Computed values

Compound	Space group	System	Theory	Remark	Result
GaSb (F-43m) with Te on 1.56% of the Sb sites (2.7×10²⁰ cm⁻³)	-	periodic array of neutral dopants, at the undoped r2SCAN+rVV10 lattice	r²SCAN	the same calculation in HSE06 missed its lab check	change from spin-orbit coupling in the optical effective mass (undoped host with as many electrons in rigid bands) 1 %
amorphous Ga-Zn-O with Ga:Zn = 5:1	-	Ga atom (neighbours O at 1.82, 1.83, 1.87 and 1.92 Å; nearest metal Ga at 2.98 Å; 2.06 Å from the defect) at an O vacancy (charge +2; the missing O was bonded to 3 Ga; nearest metals Ga at 2.0 Å, Ga at 2.1 Å, Ga at 2.7 Å, Ga at 2.9 Å and Ga at 3.3 Å)	LAK ΔSCF on r²SCAN geometries	not checked against measurements; a learned potential made the glass; includes a lasting rearrangement of the glass; without the cell's charged background, about 0.2 eV higher per unit of positive charge	core-level Ga 2p binding-energy shift (relative to its element's mean in the defect-free film) 0.63 eV
single O adatom on clean RuO<sub>2</sub>(110)	-	-	r²SCAN+rVV10	not checked against measurements; the slab's magnetism may be an artefact	adsorption energy from the free atom (negative if bound) -3.967 eV
amorphous In-Ga-Zn oxide (In:Ga:Zn = 2:1:2)	-	O atom (bonded to 1 In and 3 Zn; 3.34 Å from the defect) at an O vacancy holding two H (charge +2; as one H on metal and a hydroxyl; the missing O was bonded to 3 In and 1 Zn; nearest metals Zn at 1.9 Å, In at 2.1 Å, In at 2.2 Å, Ga at 3.7 Å and In at 3.8 Å)	r²SCAN	not checked against measurements; a learned potential made the glass; without the cell's charged background, about 0.2 eV higher per unit of positive charge; with the core hole its sign may differ	initial-state O 1s binding-energy shift (relative to its element's mean in the defect-free film) -0.18 eV; initial-state O 1s binding-energy shift (relative to the same atom without the defect) -0.03 eV
reaction Co(tmeda)Cl2* + Si* → Co(tmeda)Cl* + SiCl* on Si-terminated CoSi2(111) precovered with 16.1 Si per nm²	-	1.49 nm² cell, tmeda: tetramethylethylenediamine	r²SCAN+rVV10//rev-vdW-DF2	the same calculation in rev-vdW-DF2 missed its lab check on clean surfaces' barriers; the barrier may be too low, as DFT didn't follow the whole path; the clean surface was searched harder than the layer; only an estimate, as no saddle converged; a reactant or product has no intact minimum; it binds differently on the clean surface	energy of the transition state less that on the clean surface, both relative to the gas 1.05 eV
(0001) face of beta-Si<sub>3</sub>N<sub>4</sub> carrying 6.0 OH sites and 6.0 NH sites per nm²	-	band of the Si-O stretch of OH bonded to Si (mixed with the antisymmetric Si-N stretch of NH bonded to two Si; the lower in wavenumber of 2 such; 6 modes per cell), slab model with a cell area of 1.5 nm²	GGA-PBEsol	not checked against measurements; rough, from few k-points	infrared intensity (per cell, summed over both in-plane directions) 1200 km/mol
SnO<sub>2</sub> in the amorphous state	-	one triplet O2 molecule, most favorable site in one cell, center to nearest glass atom 2.3 Å before insertion, shortest contact after insertion 2.39 Å for O–O, no thermal motion	r²SCAN+rVV10	a learned potential made the glass; the search can miss sites where the gas takes an electron or reacts	Bader charge of the molecule -0.10 e; share of the free molecule's spin that stays on it 0.95; bond length in the molecule 1.228 Å; largest displacement of an atom of the glass 0.46 Å; strain energy of the glass 0.23 eV
reaction AlH3(N(CH3)3)* → AlH3* + N(CH3)3* on Al/Rh-terminated RhAl(110) precovered with 3.0 CH2CHCH2 per nm²	-	periodic surface cell of 1.01 square nanometres	harmonic transition-state theory on RPBE//rev-vdW-DF2	only an estimate, as no saddle converged; may be too fast, as any rise to the separated fragments isn't counted	log10 of the forward rate constant in s⁻¹ (200 °C) 12.2; log10 of the forward rate constant in s⁻¹ (300 °C) 12.4; log10 of the forward rate constant in s⁻¹ (400 °C) 12.7; log10 of the reaction probability per collision from the gas (300 °C, if the layer doesn't block it) 0.0
NH<sub>4</sub>⁺-assisted cleavage by F⁻ of the Si–Ge bond in a SiH(OH)<sub>2</sub>-GeH<sub>3</sub> cluster representing SiGe in water	-	3 additional explicit water molecules, 1 M preassociated etchant, associative pathway	PBE0-D3(BJ)/SMD//B3LYP-D4	this method missed its lab check	Gibbs energy of the product complex relative to the separated reactants (25 °C) -67.7 kJ/mol
Pca2₁ HfO<sub>2</sub> with 6.25% Er on cation sites, compensated by vacancies on 1.56% of O sites	-	(111) film with ε<sub>xx</sub> = ε<sub>yy</sub> = +2% in the film plane, one Hf<sub>30</sub>Er<sub>2</sub>O<sub>63</sub> SQS supercell, homogeneous reversal via space group Pbcm, O atoms traversing the cation planes	r²SCAN+rVV10	this method missed its lab check; real films switch at far lower fields	intrinsic coercive field from the path's steepest slope (forward) 20.2 MV/cm; intrinsic coercive field from the path's steepest slope (backward) 18.9 MV/cm
antipolar orthorhombic (Pbca) HfO2 with La on 12.5% of the cation sites, Si on 6.25% of the cation sites and compensating vacancies on 3.12% of the O sites	-	stress-free, one quasi-random Hf26La4Si2O62 cell	r²SCAN	not checked against measurements	shortest edge of the pseudocubic cell 5.075 Å; middle edge of the pseudocubic cell 5.143 Å; longest edge of the pseudocubic cell 5.293 Å
C at the Σ5 (001) twist grain boundary in fcc Ir	-	one solute atom per 0.74 nm²	GGA-PBEsol	only its sign in r2SCAN was checked against measurements	Rice-Wang change in the work of separation per solute atom (negative if embrittling) (solute left where the cleavage finds it) -0.62 eV
Si<sub>0.5</sub>Ge<sub>0.5</sub>(100)(2×1) with two F per dimer (one on each atom)	-	etch step (*Ge)(*Si)GeF2 + HF(g) → (*Si)GeF3 + *GeH (HF breaking the Ge-Ge back bond; once the site has reacted with 1 F2), the Ge atom with initial neighbours F 1.72 Å, F 1.78 Å, Si 2.40 Å, Ge 2.43 Å, cleaving its 2.43 Å bond, 1.22 nm² slab cell	HSE06-D3(BJ)//r²SCAN+rVV10	not checked against measurements; one random arrangement of the alloy	adsorption energy before reaction (negative if bound) -0.44 eV; reaction energy (from the separated reactants to the product) 0.22 eV
pristine GaN(10-10)	-	ordered monolayer of the thiol C12H23F3S (R-SH → RS* + H*, R = 12,12,12-trifluorododecyl, H* on a surface anion)	optB88-vdW on rev-vdW-DF2 geometries	not checked against measurements; a small difference, which magnifies errors	reaction energy per added molecule (on going from 2.43 to 3.04 per nm², negative if favourable) -4.6 eV; reaction energy per added molecule (on going from 3.04 to 4.06 per nm², negative if favourable) -4.1 eV
aqueous wet-etch step in which HF breaks the Si-Cl bond of Si(SiH<sub>3</sub>)<sub>3</sub>-Cl (a cluster model for silicon previously etched with a halogen)	-	no extra explicit waters, [etchant] = 1 mol/L, direct path with no adduct formed	LC-ωPBE-D3(BJ)/SMD//B3LYP-D4	this method missed its lab check	Gibbs energy of the reactant complex relative to the separated reactants (25 °C) 23.8 kJ/mol; Gibbs energy of the transition state relative to the separated reactants (Si-F forms, Si-Cl breaks and H transfer, 25 °C) 166.7 kJ/mol; Gibbs energy of the product complex relative to the separated reactants (25 °C) 13.6 kJ/mol
CdMg<sub>3</sub>Te<sub>4</sub>	P-43m	Si replacing Mg, alloy with an ordered atomic arrangement	DD-RSH-CAM	spin-orbit coupling matters here, and is left out; a charge may not be stable	transition level above valence band (-1/-2) 3.21 eV; transition level below conduction band (-1/-2) 0.14 eV
an N vacancy with added 2 H near the interface of Si3N4 on the polar faces of GaN	-	1.5 Å into the amorphous Si3N4 from interface 1, the Ga face, (0001), of GaN against Si3N4	r²SCAN	one site in one model; the same calculation in HSE06 missed its lab check	transition level above valence band of GaN (+1/-1) 2.17 eV
amorphous Ga2O3	-	O atom (bonded to 3 Ga at 1.86 to 1.96 Å), defect-free, quenched sample 7	r²SCAN with semicore states	such values missed their lab check; a learned potential made the glass	quadrupole coupling C_Q of ¹⁷O 5.08 MHz
gas-phase dissociative ionization e⁻ + SeCl(NMe2) → SeCl + NMe2⁺ (rearranged) + 2 e⁻	-	-	ωB97M-V//ωB97X-D3(BJ)	not checked against measurements	thermochemical threshold energy at 0 K 8.04 eV
HF-induced Si–C bond scission in Si(OH)<sub>3</sub>–CH<sub>3</sub> (low-k OSG cluster model) in water	-	1 extra explicit H2O, 1 M etchant, associative mechanism	DLPNO-CCSD(T)/CBS//B3LYP-D4 plus ωB97M-V/SMD solvation	this method missed its lab check	Gibbs energy barrier at 25 °C (largest rise from the reactants or any minimum reached first) 175.4 kJ/mol; log10 of the Eyring rate per bond in s⁻¹ (25 °C, 1 mol/L of etchant) -17.9
SiH<sub>3</sub>N(CH<sub>3</sub>)<sub>2</sub> adsorbed on the Si-terminated (110) face of Mo<sub>3</sub>Si after preadsorption of 3.0 CO species per nm²	-	periodic surface cell of 1.35 square nanometres	RPBE//rev-vdW-DF2	the same calculation in rev-vdW-DF2 missed its lab check on clean surfaces	adsorption energy (negative if bound) -1.03 eV; change in adsorption energy from the clean surface (positive if weaker) 0.08 eV
amorphous In-Ga-O with In:Ga = 3:1	-	O atom (bonded to 4 In; 3.56 Å from the defect) at an O vacancy (charge +2; the missing O was bonded to 3 In and 1 Ga; nearest metals In at 2.1 Å, In at 2.2 Å, In at 2.6 Å, Ga at 2.6 Å and In at 3.6 Å)	r²SCAN	not checked against measurements; a learned potential made the glass; without the cell's charged background, about 0.2 eV higher per unit of positive charge; with the core hole its sign may differ	initial-state O 1s binding-energy shift (relative to its element's mean in the defect-free film) -0.03 eV; initial-state O 1s binding-energy shift (relative to the same atom without the defect) 0.16 eV
single aluminum adatom at an A-type step, with its square microfacet, on Re(0001)	-	-	GGA-PBEsol	the same calculation in r2SCAN+rVV10 missed its lab check on metal adatoms	adsorption energy at the step's foot, from the free atom (negative if bound) -5.183 eV
gas-phase reaction Al(SiH3)3 → Al(SiH3)2 + SiH3	-	-	PBE0-D3(BJ)	not checked against measurements	reaction entropy at 298 K and 1 bar 157 J/(mol K)